Formula, Space group, observed, Functional, Result
CoMoAs2, "P63/mmc, hexagonal", -, rSCAN, density of states within about 0.4 eV of the Fermi level 0.442 states/eV per atom
NbRu2Ti, "P4/mmm, tetragonal", -, PBEsol, density of states within about 0.4 eV of the Fermi level 1.117 states/eV per atom; highest zone-centre vibration of the computed cell 259.5 cm⁻¹
Hf3SnN, "Cmcm, orthorhombic", -, PBEsol, density of states within about 0.4 eV of the Fermi level 0.482 states/eV per atom
L12 MnNi3, "Pm-3m, cubic", "ordered moment = 3.18 μB (powder, for Mn, ordered, W = 0.905, neutron diffraction), magnetic anisotropy constant = 0.03 MJ/m³ (L1_2)", PBEsol, density of states within about 0.4 eV of the Fermi level 1.146 states/eV per atom; spin polarisation near the Fermi level 18.42 %; largest spin moment on one atom 3.063 μB; magnetocrystalline anisotropy (positive for an easy axis) 0.000 meV/atom; magnetocrystalline anisotropy per volume (positive for an easy axis) 0.000 MJ/m³; orbital moment of the most magnetic element 0.018 μB